DFT results

Formula; System; Functional; Mean Si–O distance (defect Si to 3 O neighbours) [Å]
ferroelectric orthorhombic hafnium(IV) oxide; Si substituting for Hf adjacent to a vacancy on the O sublattice, q = +1, 4-coordinate O site, point group C1; HSE06 at r2SCAN's lattice; 1.759